Calculated properties

* O vacancy near an interface of the Hf0.5Zr0.5O2/SiO2/Si(001) stack, Si(001)/a-SiO2 interface 1, upper Si face, 0.1 Å inside the SiO2, site with 2 nearest-neighbor Si: TASK (remark: one site in one model; shallow levels aren't counted) single stable charge state over the full range of E_F in the Si gap 0.00 e
* NH2/NH-terminated β-Si3N4(10-10) (4.5 NH2 nm⁻², 4.5 NH nm⁻²), band of the antisymmetric N-H stretch of hydrogen-bonded NH2 bonded to Si (6 modes per cell), in-plane cell area of 1.3 nm²: r2SCAN+rVV10 mean bond distance of the stretching bonds 1.015 Å, Cartesian IFC between the bonded atoms in the bond direction 40.4 eV/Å²
* CH3N(CH)CH3 adsorbed on Ru(0001): rev-vdW-DF2 (remark: this method missed its lab check; some starts fell apart, so it may be short-lived) formation energy referenced to gas-phase CH4, NH3 and H2 1.91 eV
* gaseous AlI3: rev-vdW-DF2//r2SCAN+rVV10 (remark: only r2SCAN+rVV10 has a lab check's verdict) ΔE_dim per dimer, negative when the dimer is bound -1.01 eV